Calculated properties

Formula	Space group	Method	Volume [Å³ per atom]
orthorhombic AlSbTe	Ima2	r2SCANh	43.0
NaNbB2O6	Pna21	r2SCAN	12.7